Computed values

According to DFT-HSE06, the (100) surface of Mg2YAu [Cmcm] (10.9 Å film) has an electronic density of states near the Fermi level (within about 0.2 eV) of 0.523 states/eV per atom.
At the DFT-r2SCAN level, a (1 1 0) slab of Al3Ir2La [Cmcm, No. 63] (12.3-Å-thick slab) shows a specific surface energy of 1.66 J/m^2.